Computed values

With r2SCAN+SOC, we obtain for the (11-20) surface plane of HfTiN [No. 156] (12.4 Å film) a computed band gap of 0.00 eV.
Calculations on the (010) surface plane of Cd<sub>4</sub>HgS<sub>4</sub>Se [No. 8] (8.3 Å film) with HSE06 yield a computed band gap of 2.28 eV.